Crystal & Symmetry & System & Method & Remark & Result \\
\hline
Pb$_{3}$Mg$_{2}$Se$_{3}$TeS & Imm2, no. 44 & - & DFT-r2SCAN & - & reciprocal of the direction-averaged inverse hole effective mass 0.182 m0; median ħω of optical transitions 3.377 eV \\
Pb2SSe & Fmmm & - & DFT-HSE06 & doubtful & reciprocal of the direction-averaged inverse hole effective mass 0.142 m0 \\
Ta$_{2}$PbSrO$_{7}$ & C2, no. 5 & - & DFT-PBEsol & - & reciprocal of the direction-averaged inverse hole effective mass 0.754 m0; Sr$_{2}$Ta$_{2}$O$_{7}$–Pb$_{2}$Ta$_{2}$O$_{7}$ mixing energy (C2/m endmembers as reference) -2.932 meV per atom \\
PbIn$_{2}$F$_{4}$ & I4/mmm, no. 139 & - & DFT (LDA) & - & reciprocal of the direction-averaged inverse hole effective mass 1.948 m0 \\
HfSHBr & R3m, no. 160 & 2D sheet, 1 layer & DFT (LDA) & - & reciprocal of the direction-averaged inverse hole effective mass 0.575 m0 \\
Ag2Ga2SeTe3 & C2 & - & MS0 & - & reciprocal of the direction-averaged inverse hole effective mass 0.130 m0 \\
Rb4GaI5 & I4 & - & MS-PBEl & - & reciprocal of the direction-averaged inverse hole effective mass 2.128 m0 \\
CaBaCs$_{4}$Cl$_{4}$IBr$_{3}$ & Amm2, no. 38 & - & DFT-HSE06 & doubtful & reciprocal of the direction-averaged inverse hole effective mass 2.565 m0 \\
MgWO$_{4}$ (magnesium tungsten oxide) & C2/c, no. 15 & 2D sheet, 1 layer & r²SCAN+D3(BJ) & - & reciprocal of the direction-averaged inverse hole effective mass 1.021 m0 \\
ZrW$_{2}$O$_{8}$ (zirconium tungstate) & C2/m, no. 12 & - & rev-vdW-DF2 & doubtful & reciprocal of the direction-averaged inverse hole effective mass 3.418 m0 \\
Al$_{4}$InP$_{5}$ & I-4, no. 82 & - & DFT-PBEsol & - & reciprocal of the direction-averaged inverse hole effective mass 0.319 m0; Voigt–Reuss–Hill shear modulus 42.75 GPa; Hill Young's modulus E$_{H}$ 109.4 GPa; elastic stiffness c11 130.7 GPa; elastic stiffness c12 53.79 GPa \\
MoWTa$_{2}$O$_{11}$ & R3m, no. 160 & - & r²SCAN+rVV10 & doubtful & reciprocal of the direction-averaged inverse hole effective mass 2.228 m0 \\